Computed values

Compound & Space group & Functional & Result \\
\hline
CsTlCl2 & R3m & HLE16 & one-third of the trace of the high-frequency dielectric tensor 2.525; directionally averaged long-wavelength refractive index 1.589 \\
N$_2$RbV & I$\bar{4}$2d & optB86b-vdW & electron band mass 0.37 m₀ \\